Calculated properties

At the r2SCAN+rVV10 level, the etch step *WOCl2 + *Cl → WOCl3(g) (the W is an adatom, and takes Cl from the terrace) on W(110) with 3.5 Cl per nm² on its terrace (1.13 nm² cell) (remark: not checked against measurements; a higher saddle may lie on the way; the open-shell product is less sure) shows an overall barrier (largest rise from any state to a later one, desorption included) of 5.84 eV.
According to HSE06 on r2SCAN geometries, an O atom (bonded to 1 In, 1 Ga and 1 Zn; 3.38 Å from the defect) at an O vacancy holding one H (charge +1; as H on metal; the missing O was bonded to 1 In, 1 Ga and 1 Zn; nearest metals Ga at 1.8 Å, In at 2.1 Å, Zn at 2.5 Å, Ga at 2.8 Å and Zn at 3.4 Å) in a-InGaZnO (In:Ga:Zn = 1:2:1) (remark: such values missed their lab check; a learned potential made the glass) has a quadrupole coupling C_Q of ¹⁷O of 5.21 MHz.
At the ωB97X-D3(BJ) level, the gas-phase protolysis Ir(acac)(CO)2 + N2H4 → Ir(NH2NH)(CO)2 + Hacac (Hacac: acetylacetone (enol), acac: acetylacetonate) shows an activation entropy at 298 K and 1 bar (from separated reactants, singlet path) of -161.9 J/(mol K) and a zero-point contribution to the activation enthalpy (from separated reactants, singlet path) of 0.2 kJ/mol.
At the r2SCAN level, an O atom (bonded to 3 Ga; to 4 Ga without the defect; 3.57 Å from the defect) at interstitial H (charge +1; as a hydroxyl; nearest metals Ga at 2.4 Å, Ga at 2.5 Å, Ga at 2.7 Å, Ga at 3.1 Å and Ga at 3.3 Å) in amorphous-phase Ga2O3 (remark: such values missed their lab check; a learned potential made the glass; includes a lasting rearrangement of the glass) shows a quadrupole coupling C_Q of ¹⁷O of 5.16 MHz and a field-gradient asymmetry η of 0.38.
According to r2SCAN+rVV10, SiH4 adsorbed on the clean MgO(100) surface (molecularly adsorbed at 0.71 per nm²) has a net Bader charge on the adsorbate of -0.05 e and a vacuum level shift on adsorption of 0.02 eV.
According to r2SCAN+rVV10//rev-vdW-DF2, the elementary step cyclo[C(C(C)(CH2))CH(O)CHC(C)CHCH]* + O* -> cyclo[C(C(C)(CH2))CH(O)CC(C)CHCH]* + OH* on the Ru(0001) surface (remark: not checked against measurements) has a reaction energy (each species adsorbed separately) of 1.68 eV.
According to r2SCAN+rVV10, an isolated slab with 4 metal-atom layers built from bulk ferroelectric Pca21 HfO2 in the (101) orientation (polar axis: c, adsorbates: none) (remark: not checked against measurements; includes the effect of the field from its faces' net charge) has an excess energy per surface area (mean of both faces, relative to the crystal) of 2.194 J/m² and an energy relative to the bulk monoclinic (P21/c) phase of 1291.1 meV per cation.
According to ωB97M-V//PBE0-D3(BJ), the gas-phase reaction Mo(NtBu)2(NEt2)2 → Mo(NtBu)2(NEt2) + NEt2 (remark: not checked against measurements) has a bond dissociation enthalpy at 298 K of 305.8 kJ/mol, a Gibbs energy of reaction at 298 K and 1 bar of 240 kJ/mol, a Gibbs energy of reaction at 500 K and 1 bar of 194 kJ/mol and a Gibbs energy of reaction at 700 K and 1 bar of 148 kJ/mol.
At the scalar-relativistic ωB97M-V level, the isolated neutral Te–Cs diatomic system (lowest-lying state found, central collision (b = 0), energy in the centre-of-mass frame) (remark: not checked against measurements) shows a distance of closest approach (at 1000 eV) of 0.751 Å and a distance of closest approach (at 3000 eV) of 0.538 Å.
According to detailed balance with unit sticking on r2SCAN+rVV10//rev-vdW-DF2, Si2H6 adsorbate on PtSi(011) with Si termination, indexed with axes b < a < c (remark: the same calculation in rev-vdW-DF2 missed its lab check on binding energies) has a log10 of the desorption rate constant in s⁻¹ (200 °C) of 11.4, a log10 of the desorption rate constant in s⁻¹ (300 °C) of 11.9 and a log10 of the desorption rate constant in s⁻¹ (400 °C) of 12.2.
According to r2SCAN+rVV10, a vacuum-separated ZrO2 (001) slab containing 4 cation layers and constructed from the monoclinic structure (space group P21/c) (lattice relaxed parallel to the surface, original as-cut areas, both faces bare) (remark: not checked against measurements; the film left that phase as it relaxed, and what it became depends on the search) has a spacing between cation layers 1 and 2 (counted from the surface, mean of both faces) of 2.442 Å and a spacing between cation layers 2 and 3 (counted from the surface, mean of both faces) of 2.886 Å.
According to r2SCAN+rVV10, Pca2₁ Hf0.5Zr0.5O2 with 6.25% Gd on cation sites, compensated by vacancies on 1.56% of O sites (0% biaxially strained (001) film, disorder represented by a single Hf15Zr15Gd2O63 SQS, concerted polarization flip, polar and spacer layers exchanging roles) (remark: this method missed its lab check; real films switch at far lower fields) has an intrinsic coercive field from the path's steepest slope (forward) of 10.9 MV/cm and an intrinsic coercive field from the path's steepest slope (backward) of 7.2 MV/cm.